First-principles data

Calculations on Sr2CuWO6 (I4/m) with constrained RPA (on PBEsol's bands without spin) yield a Hubbard parameter U of the frontier d bands in the constrained random-phase approximation of 3.0 eV, a constrained-RPA Hund's rule coupling in the frontier d manifold of 0.42 eV, a cRPA U/W ratio of the frontier d bands of 1.98 and an interionic electron-transfer cost normalised to the hopping-induced spread of the orbitals of 2.04.
Calculations on RbCrCl3 (I4/mcm) with constrained RPA (on PBEsol's bands without spin) yield a Hubbard parameter U of the frontier d bands in the constrained random-phase approximation of 4.6 eV, a constrained-RPA Hund's rule coupling in the frontier d manifold of 0.45 eV, a cRPA U/W ratio of the frontier d bands of 1.68 and an interionic electron-transfer cost normalised to the hopping-induced spread of the orbitals of 1.60.
With constrained RPA (on PBEsol's bands without spin), we obtain for double perovskite Ba2CoWO6 a Hubbard parameter U of the frontier d bands in the constrained random-phase approximation of 3.1 eV, a constrained-RPA Hund's rule coupling in the frontier d manifold of 0.50 eV, a cRPA U/W ratio of the frontier d bands of 1.70 and an interionic electron-transfer cost normalised to the hopping-induced spread of the orbitals of 2.19.
Calculations on ZrVF6 (Fm-3m) with constrained RPA (on PBEsol's bands without spin) yield a Hubbard parameter U of the frontier d bands in the constrained random-phase approximation of 4.5 eV, a constrained-RPA Hund's rule coupling in the frontier d manifold of 0.44 eV, a cRPA U/W ratio of the frontier d bands of 9.55 and an interionic electron-transfer cost normalised to the hopping-induced spread of the orbitals of 10.65.
Calculations on CoF3 (C2/c) (bands: r2scan) with constrained RPA (on r2SCAN's bands without spin) yield a Hubbard parameter U of the frontier d bands in the constrained random-phase approximation of 5.7 eV, a constrained-RPA Hund's rule coupling in the frontier d manifold of 0.52 eV and a cRPA U/W ratio of the frontier d bands of 1.30.
Calculations on MgNiO2 (P4/mmm) with constrained RPA (on PBEsol's bands without spin) yield a Hubbard parameter U of the frontier d bands in the constrained random-phase approximation of 5.8 eV, a constrained-RPA Hund's rule coupling in the frontier d manifold of 0.59 eV, a cRPA U/W ratio of the frontier d bands of 1.49 and an interionic electron-transfer cost normalised to the hopping-induced spread of the orbitals of 2.79.
With constrained RPA (on r2SCAN's bands without spin), we obtain for Rb2NaNiF6 (I4/mmm) (bands: r2scan) a Hubbard parameter U of the frontier d bands in the constrained random-phase approximation of 6.4 eV, a constrained-RPA Hund's rule coupling in the frontier d manifold of 0.48 eV, a cRPA U/W ratio of the frontier d bands of 2.63 and an interionic electron-transfer cost normalised to the hopping-induced spread of the orbitals of 18.75.
Calculations on NbF4 (I4/mmm) (bands: r2scan) with constrained RPA (on r2SCAN's bands without spin) yield a Hubbard parameter U of the frontier d bands in the constrained random-phase approximation of 5.4 eV, a cRPA U/W ratio of the frontier d bands of 2.57 and an interionic electron-transfer cost normalised to the hopping-induced spread of the orbitals of 2.63.
With constrained RPA (on r2SCAN's bands without spin), we obtain for BiCrO4 (I41/a) (bands: r2scan) a Hubbard parameter U of the frontier d bands in the constrained random-phase approximation of 2.5 eV, a constrained-RPA Hund's rule coupling in the frontier d manifold of 0.34 eV, a cRPA U/W ratio of the frontier d bands of 1.94 and an interionic electron-transfer cost normalised to the hopping-induced spread of the orbitals of 1.69.
Calculations on Cs2CrI4 (Cmce) (bands: r2scan) with constrained RPA (on r2SCAN's bands without spin) yield a Hubbard parameter U of the frontier d bands in the constrained random-phase approximation of 3.6 eV, a constrained-RPA Hund's rule coupling in the frontier d manifold of 0.41 eV, a cRPA U/W ratio of the frontier d bands of 1.26 and an interionic electron-transfer cost normalised to the hopping-induced spread of the orbitals of 1.25.
With constrained RPA (on r2SCAN's bands without spin), we obtain for rhombohedral CrCl3 (bands: r2scan) a Hubbard parameter U of the frontier d bands in the constrained random-phase approximation of 3.8 eV, a constrained-RPA Hund's rule coupling in the frontier d manifold of 0.46 eV, a cRPA U/W ratio of the frontier d bands of 5.70 and an interionic electron-transfer cost normalised to the hopping-induced spread of the orbitals of 6.18.
Calculations on LiTcO3 (R3c) (bands: r2scan) with constrained RPA (on r2SCAN's bands without spin) yield a Hubbard parameter U of the frontier d bands in the constrained random-phase approximation of 2.4 eV, a constrained-RPA Hund's rule coupling in the frontier d manifold of 0.27 eV, a cRPA U/W ratio of the frontier d bands of 0.78 and an interionic electron-transfer cost normalised to the hopping-induced spread of the orbitals of 0.67.